First-principles data

Q: What does PBEsol ΔSCF on r2SCAN+rVV10 geometries give for a Cl atom (bonded to Zr; accepting an H bond from O; one of 4 alike) of intact adsorbed ZrCl4 on hydroxylated α-Al2O3(0001), with 15.3 bridging OH per nm² (coverage 0.73 per nm²) (remark: not checked against measurements)?
A: The Cl 2p3/2 core-level shift with respect to Zr-bound Cl in gaseous ZrCl4 is -3.84 eV.

Task: estimate the PBEsol ΔSCF on r2SCAN+rVV10 geometries result for a Cl atom (in Cl3Zr; bonded to Zr; accepting an H bond from O; one of 3 alike) of the adsorbed product of the step O-SiMe3* + ZrCl4 → O-ZrCl3* + SiMe3Cl (earlier: SiMe3(NMe2) binds at O-H and loses NMe2 as HNMe2) on (101) face of alpha-cristobalite SiO2 carrying 4.9 hydroxyls per square nanometre as single silanols (surface coverage 0.61 nm⁻²) (remark: not checked against measurements; the product may have lower forms).
Answer: Cl 2p3/2 core-level shift with respect to Zr-bound Cl in gaseous ZrCl4 -1.25 eV

Q: What does r2SCAN ΔSCF on r2SCAN+rVV10 geometries give for a Cl atom (bonded to Si of the surface) of reacted SiHCl3 (split into Cl2HSi (on Si) and Cl (on Si)) on bare Si(100), with buckled dimers (p(2×2)) (coverage 0.85 per nm²) (remark: not checked against measurements; other products may be lower)?
A: The Cl 2p3/2 core-level shift with respect to Si-bound Cl in gaseous SiHCl3 is -2.54 eV, the ΔBE_initial(Cl 2p3/2) vs. Cl bonded to Si in SiHCl3(g) is -0.34 eV and the final-state contribution to the Cl 2p3/2 core-level shift relative to Cl bonded to Si in gas-phase SiHCl3 is -2.20 eV.

Q: What does r2SCAN ΔSCF on r2SCAN+rVV10 geometries give for a Cl atom (bonded to 3 Ru of the surface) of reacted AlMeCl2 (split into CH3AlCl (on Ru) and Cl (on Ru)) on bare Ru(0001) (coverage 0.99 per nm²) (remark: not checked against measurements; other products may be lower)?
A: The core-level Cl 2p3/2 binding-energy shift (relative to Cl bonded to Al in gaseous AlMeCl2, after adding the adsorbate-free surface's work function) is -2.02 eV, the initial-state part of the Cl 2p3/2 shift (relative to Cl bonded to Al in gaseous AlMeCl2, after adding the adsorbate-free surface's work function) is 1.51 eV and the final-state (screening) part of the Cl 2p3/2 shift (relative to Cl bonded to Al in gaseous AlMeCl2, after adding the adsorbate-free surface's work function) is -3.53 eV.

Task: estimate the PBEsol ΔSCF on r2SCAN+rVV10 geometries result for a Cl atom (bonded to B, and to Hf of the surface; one of 2 alike) of intact adsorbed BCl3 on hydroxylated m-HfO2(-111) with terminal and bridging OH coverages of 2.3 and 2.3 nm⁻² (surface coverage 0.76 nm⁻²) (remark: not checked against measurements; a bond of the surface opens).
Answer: Cl 2p3/2 core-level shift with respect to B-bound Cl in gaseous BCl3 -2.73 eV

Q: What does PBEsol ΔSCF on r2SCAN+rVV10 geometries give for a Cl atom (in Cl3MoO; bonded to Mo) of reacted MoOCl4 (split into Cl3MoO (on Mo and O) and Cl (on Mo)) on Mo(110), with half a layer of O in threefold hollows (2×1) (coverage 0.89 per nm²) (remark: not checked against measurements; other products may be lower)?
A: The ΔEB(Cl 2p3/2) relative to Mo-bonded Cl in MoOCl4 gas with the surface's pre-adsorption work function added is -3.16 eV.

Q: What does r2SCAN ΔSCF on r2SCAN+rVV10 geometries give for a Cl atom (in Cl3Zr; bonded to Zr; accepting an H bond from N; one of 2 alike) of the adsorbed product of the step N-H* + ZrCl4 → N-ZrCl3* + HCl on NH2- and NH-covered beta-phase Si3N4(0001) (6.0 and 6.0 per nm², respectively) (surface coverage 0.67 nm⁻²) (remark: not checked against measurements; the product may have lower forms)?
A: The Cl 2p3/2 core-level shift with respect to Zr-bound Cl in gaseous ZrCl4 is -4.47 eV, the ΔBE_initial(Cl 2p3/2) vs. Cl bonded to Zr in ZrCl4(g) is -3.44 eV and the final-state contribution to the Cl 2p3/2 core-level shift relative to Cl bonded to Zr in gas-phase ZrCl4 is -1.03 eV.

Task: estimate the PBEsol ΔSCF on r2SCAN+rVV10 geometries result for a Cl atom (bonded to W, and to Al and 2 Ru of the surface) of intact adsorbed WCl6 on clean RuAl(110) surface (surface coverage 1.00 nm⁻²) (remark: not checked against measurements; at best metastable, as a reacted form is lower).
Answer: ΔEB(Cl 2p3/2) relative to W-bonded Cl in WCl6 gas with the surface's pre-adsorption work function added -1.38 eV